Calculated properties

ωB97M-V//ωB97X-D3(BJ) predicts that the gas-phase dissociation Hf(NMe2)(OMe)⁺ → Hf(NMe2)⁺ + OCH3 (remark: not checked against measurements) has a 0 K dissociation energy of 4.97 eV.